Simulation summary

| crystal | space group | case | functional | remark | lowest eigenvalue of the elastic dipole tensor in charge state 0 (positive for lattice expansion) [eV] | intermediate principal elastic dipole component, charge 0 (sign convention: positive = expansive) [eV] | maximum eigenvalue of the elastic dipole tensor Pij for q = 0 (positive = expansive) [eV] |
|---|---|---|---|---|---|---|---|
| 4H-SiC | P63mc | P on Si's site next to a vacancy of Si, in its lowest form at each charge | r²SCAN | the spin is unsure; not checked against measurements | -1.6 | -0.2 | 1.1 |